{"compound": "gas-phase TS for protolytic formation of SiHI2OCH3 from SiH2I2 and CH3OH with release of H2", "system": "via the spin-singlet route", "method": "ωB97X-D3(BJ)", "forming H–H bond length [angstrom]": 1.13, "MBO of the forming H–H bond": 0.35}
{"compound": "TS of the silylation SiH(CH3)3(g) + SiH4(g) → CH3Si(CH3)2SiH3(g) + H2(g)", "system": "via the spin-singlet route", "method": "ωB97X-D3(BJ)", "forming H–H bond length [angstrom]": 0.93, "MBO of the forming H–H bond": 0.51}
{"compound": "gas-phase oxidative addition (OA) step [Ir(acac)(CO)] + H2 → [IrH2(acac)(CO)]", "system": "acac: acetylacetonate", "method": "ωB97X-D3(BJ)", "cleaved H-H bond distance in the product [angstrom]": 1.59, "Mayer bond order of the broken H–H bond in the product": 0.09, "distance between the newly bonded Ir and H atoms in the product [angstrom]": 1.55, "Mayer bond order of the new Ir-H bond in the product": 0.89, "Hirshfeld charge on Ir in the product [e]": 0.14}
{"compound": "gas-phase addition pathway from MoOCl3 + H2 to MoH(OH)Cl3", "method": "ωB97X-D3(BJ)", "cleaved H-H bond distance in the product [angstrom]": 3.84, "Mayer bond order of the broken H–H bond in the product": 0.00, "distance between the newly bonded Mo and H atoms in the product [angstrom]": 1.64, "Mayer bond order of the new Mo-H bond in the product": 0.94, "distance between the newly bonded H and O atoms in the product [angstrom]": 0.97, "Mayer bond order of the new H-O bond in the product": 0.93}
{"compound": "the gas-phase oxidative addition Pt(PF3)3 + H2 → PtH2(PF3)3", "method": "ωB97X-D3(BJ)", "remark": "the path may end in a higher isomer of the product", "cleaved H-H bond distance in the product [angstrom]": 3.26, "Mayer bond order of the broken H–H bond in the product": 0.14, "Pt-H distance (shorter new bond in the product) [Å]": 1.63, "Pt-H Mayer bond order (shorter new bond in the product)": 0.69, "Pt-H distance (longer new bond in the product) [Å]": 1.64, "Pt-H Mayer bond order (longer new bond in the product)": 0.64}